Compound  Symmetry  Case  Method  Remark  Ionization potential (IP) [eV]  observed
In₂O₇Ti₂(110) surface  C2/m, No. 12  5.2 Å thick  r2SCAN meta-GGA  -  7.39  -
AsGaInP(010) surface  Pmm2, No. 25  10.2 Å thick  r2SCAN meta-GGA  -  5.04  -
SbSe₃Si  R3̄, No. 148  sheet, 1-layer-thick film  PBEsol+D3  -  5.20  -
ordered Cd₀.₈Hg₀.₂Se(100) surface  I4̄m2, No. 119  8.6 Å thick  r²SCAN+D3(BJ)  -  5.84  -
SrHSBr  P63mc  (11-20) surface, 7.0 Å film  DFT (PBEsol)  -  5.40  -
copper aluminium ditelluride (CuAlTe₂)  Pm, No. 6  sheet, 3 layers thick  r²SCAN+D3(BJ)+SOC  -  4.45  -
Br₂ClIn  P1, No. 1  sheet, 2 layers thick  mTASK  -  8.06  -
Br₆Mg₂Ni  C2/m, No. 12  sheet, 1-layer-thick film  rVV10  -  6.55  -
Al₂As₂InN  -  (11-20) film, thickness t ≈ 8 Å (ordered-cell indices), P substitution at the outermost As sites  DFT (PBEsol)  -  5.39  -
Br₅Ca₄P(010) surface  C2/m, No. 12  6.2 Å thick  DFT (PBEsol)  -  4.00  -
BaNbO₆Rh(112̄0) surface  P312, No. 149  7.9 Å thick  DFT (PBEsol)  -  5.74  -
Bi2Se2Te  -  S substituting for Se (3-fold site) in a sheet, 25% S  r²SCAN+D4  doubtful  5.64  -
mercury(II) selenide (HgSe)  Pnma, No. 62  sheet, 3 layers thick  HSE06+D3  -  5.58  HgSe (F-43m): ionisation energy = 5.8 eV (photoelectric threshold)
STeW  R3m, No. 160  sheet, 2 layers thick  MGGAC  doubtful  3.98  -
CsLiTlBi  R3m  (11-20) surface, 9.8 Å film  HSE06 hybrid DFT  -  3.27  -
BaF₁₂Rh₂  P1̄, No. 2  sheet, 2 layers thick  r²SCAN+D3(BJ)  -  8.87  -